According to DFT-PBEsol, a (0001)-oriented corundum-type In$_2$O$_3$ surface (4.8 Å slab) has an E$_{vac}$ − E$_{CBM}$ of 4.45 eV. In the lab, In2O3 (Ia-3) shows an electron affinity of 4.5 eV.

At the DFT-PBEsol level, a (11$\bar{2}$0)-oriented Ga$_3$Al$_2$P$_5$ surface (No. 160) (7.7 Å slab) shows an E$_{vac}$ − E$_{CBM}$ of 4.36 eV.

At the DFT-PBEsol level, a bismuth-on-silicon substitution ($\mathrm{Bi_{Si}}$) in Ru$_4$GeSi$_3$ (No. 146) (1 out of 12) shows a lattice parameter a of 6.752 Å, a lattice constant c of 8.319 Å, a mean dopant–neighbour distance over the 13 closest atoms of 2.850 Å and a ΔV$_{atom}$/V$_{atom}$ of 3.174 %.

According to PBE+D3(BJ), BiSbSeTe$_2$ (No. 160) has a lattice parameter a of 4.243 Å, a lattice constant c of 29.52 Å, a crystal density of 7.196 g/cm³, a mean NN distance of 3.017 Å and a mean spacing of neighbouring layers of 9.839 Å.

According to DFT-PBEsol, a (11$\bar{2}$0)-oriented SrSnMoO$_6$ surface (No. 149) (5.3 Å slab) has an ionization potential of 7.15 eV.

According to MACE-MPA-0 (machine-learned potential), the (11-20) surface of InGaPAs (R3m) (8.3 Å film) has a surface energy per unit area of 0.54 J/m2.

At the DFT (LDA) level, a 2D form of LiO$_4$I (No. 88) (5L) shows an electron effective mass m* of 0.63 m0.

According to HSE06@PBE, a (001)-oriented KF surface (No. 225) (8.1 Å slab) has an ionization potential of 7.80 eV. In experiments on KF (Fm-3m), the ionisation energy is 10.44 eV (photoelectric threshold).